{"compound": "Si", "system": "(S_Si–Sb_Si) defect complex, defect charge 0, point group C3v", "method": "PBEsol at r²SCAN's lattice", "mean distance from S to 3 Si neighbours (for the defect's S, 64-site cell) [Å]": 2.323}